Computed values

Within rev-vdW-DF2, CH3CO adsorbed on Ni(111) is found to have a shortest bond from adsorbate C to surface Ni of 1.97 Å, a shortest bond from adsorbate O to surface Ni of 1.93 Å, a C-H bond length within the adsorbate of 1.10 Å, a C-C bond length within the adsorbate of 1.51 Å and a C-O bond length within the adsorbate of 1.29 Å.
Cp adsorbed on Al/Ni-terminated NiAl(110) precovered with 3.7 I per nm² (1.64 nm² cell) was studied in rev-vdW-DF2, where its shortest bond from adsorbate C to surface Ni equals 2.14 Å, its shortest bond from adsorbate C to surface Al equals 2.13 Å and its longest C-C bond length within the adsorbate equals 1.48 Å.
CH3CO* on the Ni-terminated δ-Ni2Si(100) surface (axes b < a < c) was studied in rev-vdW-DF2, where its shortest bond from adsorbate C to surface Ni equals 1.88 Å, its shortest bond from adsorbate O to surface Ni equals 1.97 Å, its C-H bond length within the adsorbate equals 1.10 Å, its C-C bond length within the adsorbate equals 1.51 Å and its C-O bond length within the adsorbate equals 1.25 Å.